{"compound": "the gas-phase ligand exchange InHF2 + AlH3 → InH2F + AlH2F", "method": "ωB97X-D3(BJ)", "length of the newly formed In–H bond in the first product [Å]": 1.70, "Mayer's bond order for the new indium-hydrogen bond in the first-listed product": 0.95, "Hirshfeld partial charge on the In atom of the first product [e]": 0.63, "Al-F distance (new bond, second product) [Å]": 1.66, "Mayer bond order (MBO) of the newly formed Al–F bond in the second product": 1.08, "Hirshfeld partial charge q(Al) in the second product [e]": 0.61}